Computed values

With RPA, on RPBE's structures, we obtain for the (110) surface plane of ordered Hf0.5Ti0.5C (P4/mmm) (sites: 1) a ΔE_H* (RPA) of -0.44 eV, a RPA adsorption energy of OH of -0.15 eV and an E_ads(H) − E_ads(OH) (RPA) of -0.29 eV. Calculations on the (001) surface plane of RuPd (P4/nmm) with RPA, on RPBE's structures yield a ΔE_H* (RPA) of -0.32 eV, a RPA adsorption energy of CO of -0.89 eV and an E_ads(H) − E_ads(CO) (RPA) of 0.56 eV.